Calculated properties

Compound  Symmetry  Case  Functional  Remark  Result  measured
baddeleyite-type HfO₂  -  complex formed by a substitutional Zr impurity at the Hf site and an O vacancy (Zr_Hf–V_O), charge -1, spin 1/2, on the O site with 4 Hf at a mean 2.20 Å, about C1 symmetry, nucleus: Zr with 6 O at 2.12 to 2.28 Å, part of the defect and with the most spin  HSE  not checked against measurements  e²qQ/h (⁹¹Zr) -25.0 MHz; η 0.42  -
dissociation of adsorbed Mo(CH₂CHCHCH₂)₃ into adsorbed Mo(CH₂CHCHCH₂)₂(CH₂CHCHCH) and H on NH-precovered Mo(110) (9.1 NH per nm²)  -  surface cell area 1.75 nm²  harmonic transition-state theory on rev-vdW-DF2  this method missed its lab check on clean surfaces' barriers; an adsorbed state may be short-lived; the layer has a lower arrangement that the search missed; the barrier may be too low, as DFT didn't follow the whole path; may be too fast, as any rise to the separated fragments isn't counted  base-10 logarithm of the forward reaction rate constant in s⁻¹ at 200 °C 4.0; base-10 logarithm of the forward reaction rate constant in s⁻¹ at 300 °C 5.6; base-10 logarithm of the forward reaction rate constant in s⁻¹ at 400 °C 6.7  -
a Si vacancy near the interface of Si3N4 on Si(001)  -  5.4 Å into the Si from interface 1, at a site bonded to 4 Si  HSE  one site in one model  M_tot (spin) for charge state +2 0.00 Bohr magnetons; closest Si–Si distance across the vacancy at charge +2 2.80 Å  -
AlAs  -  interstitial In atom (Inᵢ), ground-state configuration along the migration path  HSE  a rival form or path lies close; not checked against measurements  elastic dipole P at charge +1, Fermi level at the valence band maximum, with Pij = P δij (positive for expansion of the host) 11.6 eV  -
diamond(100)-(2×1), with one F on each dimer atom  -  etch step (*C)2(*CF)CF + HF(g) → (*C)(*CF)CF2 + *CH (HF breaking the C-C back bond), 1.01 nm² cell  RPBE//r2SCAN+rVV10  not checked against measurements  E_ads = E(surface + reactant) − E(surface) − E(reactant) 0.07 eV; product energy minus the sum of the isolated reactant energies 5.53 eV  -
regular O atom near the interface of GeO₂ on Ge(001)  -  0.8 Å into the Ge from interface 2, total charge +1, reaction: H in a bond of the channel → H on the interface's O  r2SCAN + harmonic transition-state theory  one path at one site in one model; only H's modes are counted; no tunnelling; not checked against measurements  KIE (kH/kD) of the forward reaction at 125 °C 2.0; KIE (kH/kD) of the forward reaction at 400 °C 1.7; reverse H/D kinetic isotope effect at 125 °C 5.5; reverse H/D kinetic isotope effect at 400 °C 2.8  -
ZnO  -  complex formed by a substitutional Ag impurity at the Zn site and a substitutional Li impurity at the Zn site (Ag_Zn–Li_Zn), charge -1, spin 1/2, about Cs symmetry, nucleus: Li with 4 O at 1.92 to 2.09 Å, part of the defect, 2.87 Å from the atom with the most spin  HSE  -  smallest-magnitude principal component of the ⁷Li HFC tensor 0.85 MHz; A(⁷Li) principal value (middle in magnitude) -1.71 MHz; ⁷Li A-tensor eigenvalue with the largest absolute value -2.90 MHz  -
AlN  -  complex formed by a substitutional Ca impurity at the Al site and a substitutional Mg impurity at the Al site (Ca_Al–Mg_Al), charge -1, spin 1/2, about Cs symmetry, nucleus: Al with 4 N at 1.86 to 1.89 Å, 1.86 Å from the atom with the most spin, mean of 2 alike  PBEsol on HSE06 geometries  the isotropic part lacks core polarization  ²⁷Al isotropic hyperfine coupling constant -21.4 MHz; b(²⁷Al) = (A∥ − A_iso)/2 0.70 MHz  -
β-Ga₂O₃  -  substitutional Mo impurity at the Ga site (Mo_Ga), at the Ga site with 6 O neighbors (average distance 2.00 Å), spin moment 2 μB in the +1 charge state and 3 μB in the 0 charge state  HSE  such values missed their lab check  Franck–Condon shift dFC in charge state +1, from the geometry of charge state 0 0.98 eV; Huang-Rhys parameter for charge state +1, from the relaxed geometry of charge state 0 16; effective vibrational quantum ħΩ at charge +1 along the generalized coordinate Q between charge states +1 and 0 54 meV; Franck–Condon shift dFC in charge state 0, from the geometry of charge state +1 1.00 eV; Huang-Rhys parameter for charge state 0, from the relaxed geometry of charge state +1 17; effective vibrational quantum ħΩ at charge 0 along the generalized coordinate Q between charge states +1 and 0 52 meV  -
dmap adsorbed on Ni/Si-terminated NiSi(111) precovered with 13.0 Si per nm²  -  1.54 nm² cell, dmap: 1-dimethylamino-2-propoxide  optB88-vdW//rev-vdW-DF2  the same calculation in rev-vdW-DF2 missed its lab check on clean surfaces; the search may have missed a lower arrangement of the layer  E_f (vs. CH₄(g), H₂O(g), NH₃(g), H₂(g)) 2.64 eV  -
Mn substituting for Co at the coincidence interface of Si-terminated CoSi2(111) with N-terminated wurtzite AlN(000-1)  -  one solute atom per 1.10 nm², matched at 9:13 surface cells, rotated by 13.9°, AlN strained by 0.7% and 0.7%  r²SCAN  not checked against measurements; an idealized interface, with no sites tried inside the AlN  min E_seg vs. substitutional solute in bulk CoSi₂ (E_seg < 0: segregation favored) -1.38 eV  -
α-quartz SiO2(10-10) with 7.6 vicinal silanols per nm²  -  band of the O-H stretch of weakly hydrogen-bonded OH bonded to Si (one mode per cell) at the reacting site before the step O-H* + SiMe3(NMe2) → O-SiMe3* + HNMe2, 1.3 nm² cell  HSE06-D3(BJ)  not checked against measurements  integrated IR absorption intensity per cell, polarised along the surface normal 11 km/mol  -
the reaction cyclo[CCCH2CH2CHCHCH2CH2]* + O* → cyclo[CCCH2CH2CCHCH2CH2]* + OH* on Ir(100)  -  -  r2SCAN+rVV10//rev-vdW-DF2  not checked against measurements  reaction energy with each species adsorbed separately -0.65 eV  -
IrSi  Pnma  Y migration by the vacancy mechanism, on Ir's site, paired with a vacancy of Ir, axes b < a < c  r²SCAN  -  q_Bader(Y) at the transition state 1.74 e; Y magnetic moment at the saddle point 0 Bohr magnetons; defect relaxation volume in the saddle-point configuration 15.6 Å³; d_min(Y-Ir) at the TS 2.80 Å; d_min(Y-Si) at the TS 2.83 Å  -
Hf adatom on free-standing 1L 1H-MoTe₂ with one top-face Te atom exchanged for O  -  relaxed adsorption geometry, approach from above, periodic sheet of 63 atoms  HSE06+rVV10 on r2SCAN+rVV10 geometries  -  top filled electronic level, measured from the vacuum level on the side where the atom sits -5.16 eV; LUMO energy relative to the vacuum level on the atom's side -3.90 eV  -
wurtzite BeO  P63mc  vacancy of O, charge -2, atom: Be with 3 O at 1.72 to 2.24 Å and 3 Be at 2.03 to 2.23 Å, 1.2 Å from the defect  r2SCAN ΔSCF  such values missed their lab check, which had only other elements; functionals differ on Be's initial-state shifts  initial-state Be 1s binding-energy shift with respect to the pristine crystal -1.57 eV; final-state relaxation contribution to the Be 1s BE shift from the perfect-lattice value -1.41 eV  -
clean Al(111) single-crystal surface  -  ordered monolayer of the phosphonic acid C18H39O3P (R-PO(OH)2 → RPO3* + H2, R = octadecyl), grafting density 4.84 molecules/nm², 1 per simulation cell  rev-vdW-DF2  this kind of calculation missed its lab check; the molecules pull a cation off the surface, and may etch it  adlayer thickness from the outermost atom of the uncoated surface to that of the adsorbates, disregarding hydrogen 23.2 Å  -
gas-phase oxidative addition Ru(cymene) + CH3OH → RuH(cymene)(CH3O)  -  cymene: p-cymene  PBE0-D3(BJ)//ωB97X-D3(BJ) (ωB97X-V for some structures)  the same calculation in ωB97M-V missed its lab check on activation energies  activation enthalpy at 298 K relative to the separated reactants on the triplet surface 19.2 kJ/mol  -
Mn diffusion along the coincidence interface of Cu(111) with N-terminated wurtzite AlN(000-1)  -  matched at 13:9 surface cells, rotated by 13.9°, AlN strained by -2.2% and -2.2%  GGA-PBEsol  the same calculation in r2SCAN missed its lab check; an idealized interface; the cell's two interfaces act on each other across the thin layer  energy penalty for substitutional occupancy by Mn relative to its most stable state there 0.00 eV; energy of the Mn_Cu–V_Cu pair relative to the most stable Mn state there 0.59 eV  -
Co(501)  Fm3̄m  non-reconstructed, misoriented from the (100) plane  r2SCAN+rVV10 on rescaled PBEsol geometries  not checked against measurements  E_surf 3.0 J m⁻²  Co (Fm-3m): mean surface energy 2.282 J/m² (high temperature, near melting point)
OSG (SiCOH) with one methyl group per three Si atoms (modeled as Si₃₀C₁₀O₅₅H₃₀)  -  reaction Si-CH3 + CH3OH → Si-OCH3 + CH4 of one molecule with one Si-CH3 bond, at one 1.83 Å Si–C linkage selected for a low-energy saddle point, target Si bonded to 3 O and 1 C, leaving C to 3 H and 1 Si, with Si–C–X angles of 108°, 112° and 113°  transition-state theory on r2SCAN+rVV10  not checked against measurements; the glass is a bond-switching model; may be several orders of magnitude too high; no tunnelling or back reaction  common logarithm of the rate constant in s⁻¹ at T = 25 °C, given a molecule neighboring the bond -17.9; common logarithm of the rate per bond in s⁻¹ at sorption equilibrium with 1 bar of gas at 25 °C -18.1  -
Nb4N3  I4/mmm  Zr migration by the vacancy mechanism, on Nb's site, paired with a vacancy of Nb  r²SCAN  -  Bader charge on Zr in the most stable configuration 1.83 e; magnetic moment of Zr in the lowest-energy state 0 Bohr magnetons; relaxation volume in the lowest-energy state -0.6 Å³; minimum Zr-N distance in the ground state 2.22 Å  -
Ge  -  complex formed by a substitutional As impurity and the vacancy (As_Ge–V_Ge), total magnetic moment 0 μB for q = -1 and 1 μB for q = -2  HISS  the spin is unsure  generalized coordinate change ΔQ, charge states -1/-2 2.94 amu^½ Å; ΔR_max between charge states -1 and -2 0.14 Å  -
the aqueous cleavage of the Si-Si bond of Si(OH)3-Si(SiH3)2GeH3 (a cluster model of SiGe) by HF2⁻  -  3 further explicit waters, etchant at 1 mol/L, associative path  ωB97M-V/C-PCM//B3LYP-D4  this method missed its lab check  G(reactant complex) − G(separated reactants) at 25 °C 6.0 kJ/mol; G(TS1) − G(separated reactants) for Si–F bond formation with H transfer at 25 °C 38.5 kJ/mol; ΔG of the first intermediate (adduct) vs. separated reactants at 25 °C 23.2 kJ/mol; ΔG(TS2, Si–Si cleavage) vs. separated reactants at 25 °C 29.8 kJ/mol; Gibbs free energy change at 25 °C from the separated reactants to the second intermediate, with the bond broken and a new group bonded to the central atom -3.6 kJ/mol; relative Gibbs energy of the third transition state (hydrogen transfer, 25 °C, separated reactants = 0) 14.5 kJ/mol  -